When P incorporated on the Al sublattice in corundum (Al2O3) (charge -1, spin 1/2, about C3 symmetry, nucleus: Al with 6 O at 1.84 to 1.98 Å, 3.19 Å from the atom with the most spin, mean of 3 alike) is calculated with r2SCAN on HSE06 geometries, the quadrupole coupling constant CQ(²⁷Al) is -3.81 MHz and the Voronoi spin population of the atom is 0.000 electrons.
When a missing Al atom neighboring the H interstitial in wurtzite AlN (charge +1, spin 3/2, about Cs symmetry, nucleus: Al with 4 N at 1.87 to 1.89 Å, 1.89 Å from the atom with the most spin) is calculated with r2SCAN on HSE06 geometries (remark: a state with opposed spins is lower; the ground state is unsure), the quadrupole coupling constant CQ(²⁷Al) is 4.04 MHz and the Voronoi spin population of the atom is -0.003 electrons.